DFT results

With r²SCANh, we obtain for Ag substituting for Zn (site 3 of 4) in BeZn4S3Te2 (R3m) (6.25% Ag) (remark: doubtful) a calculated largest energy gap near the Fermi level of 0.964 eV. Calculations on Ag5Cu2 (C2/m, no. 12) with PBEsol yield a mean density of states in a window of roughly ±0.4 eV centred on E_F of 0.286 states/eV per atom.